Simulation summary

Calculations on a Sn atom (in C5H15N2Sn; bonded to 2 N and C, and to 2 O of the surface) of the adsorbed product of the step O-H* + SnMe(NMe2)3 → O-SnMe(NMe2)2* + HNMe2 on (0001)-oriented wurtzite-phase ZnO, surface-hydroxylated to 5.6 bridging OH groups/nm² (coverage 0.92 per nm²) with PBEsol ΔSCF on r2SCAN+rVV10 geometries (remark: its lab check passed, but had no case like this; the slab has an unscreened polarization field; the slab's own field lowers the top's lines by roughly 0.2 eV against the substrate's; its calibration, in a metal, may not carry over; the product may have lower forms) yield a Sn 3d5/2 core ionization energy (relative to the vacuum level of the surface with no adsorbate, calibrated using one experimental peak) of 488.99 eV.